[r2SCAN meta-GGA] ruthenium metal [Fm-3m], in shear on (111) along [11-2], other stresses relaxed (remark: past the first instability in r2SCAN): shortest Ru-Ru distance (among the unstrained crystal's neighbours, at the highest stress) = 2.62 Å, longest Ru-Ru distance (among the unstrained crystal's neighbours, at the highest stress) = 2.97 Å